We ran HSE06 on r2SCAN+rVV10 geometries on the (101) head-to-tail 90° domain wall in ferroelectric orthorhombic ZrO2 (Pca21) (a twin that exchanges a and c, by the operation (c,-b,a)) (remark: not checked against measurements) and found that its wall energy is 545.9 mJ/m² and its barrier for the whole wall to move one step (with oxygen staying in its cation tetrahedron) is 32.7 mJ/m². We ran LDA on r2SCAN+rVV10 geometries on the 180° domain wall on (110) in polar orthorhombic (Pca21) HfO2 (with the tetragonal pattern kept and the polar layers in register) (remark: not checked against measurements) and found that its wall energy is 389.3 mJ/m² and its barrier for the whole wall to move one step (with oxygen staying in its cation tetrahedron) is 93.0 mJ/m².